Simulation summary

Q: What does HSE06 give for the (001) surface of Rb3AuSn4 in Pmmn (13.1 Å film)?
A: The calculated energy band gap is 0.25 eV.

Q: What does PBEsol give for tetragonal Mg4TiPt5(110) in P4/mmm, #123 (thickness t = 8.3 Å)?
A: The calculated energy band gap is 0.00 eV.

Task: estimate the PBEsol result for the (100) surface of AuAsO3 in C2/m (4.8 Å film).
Answer: calculated energy band gap 0.98 eV

Q: What does HSE06 give for the (100) surface of KZrF5 in Immm (10.4 Å film)?
A: The calculated energy band gap is 7.98 eV.

Task: estimate the HSE12s result for the (100) surface of MnPdP in P4/nmm (3.6 Å film).
Answer: calculated energy band gap 0.00 eV

Q: What does HSE12s give for orthorhombic Zr6AlGaSe2 in Amm2, #38?
A: The calculated energy band gap is 0.00 eV.

Task: estimate the PBEsol result for hexagonal NbMoCuAl3 in P63mc, #186.
Answer: calculated energy band gap 0.00 eV

Q: What does r²SCAN+SOC give for monoclinic Au2Ag3In2(100) in C2/m, #12 (thickness t = 9.6 Å)?
A: The calculated energy band gap is 0.00 eV.

Q: What does LDA give for orthorhombic MgZrNi2(010) in Amm2, #38 (thickness t = 8.4 Å)?
A: The calculated energy band gap is 0.00 eV.

Q: What does r2SCAN give for hexagonal LaIr(10-10) in P63/mmc, #194 (thickness t = 15.4 Å)?
A: The calculated energy band gap is 0.00 eV.

Task: estimate the HISS result for Sc2AgAuAl2 in P3.
Answer: calculated energy band gap 0.00 eV

Task: estimate the r2SCAN result for orthorhombic ScTiN(100) in Pnma, #62 (thickness t = 8.0 Å).
Answer: calculated energy band gap 0.00 eV